Computed values

| crystal | space group | functional | bulk modulus [GPa] |
|---|---|---|---|
| AgCu₂GaO₄ | I4̄2m, #121 | SevenNet-0 (machine-learned potential) | 94 |
| Sc2Au4ZnGa | P4/mmm | DFT-PBEsol | 126 |
| Sr₂RuAgN | P4/mmm, #123 | PET-OMAD-S (machine-learned potential) | 69 |
| Zn2AsN3 | Cmc21 | PET-OMAD-S (machine-learned potential) | 159 |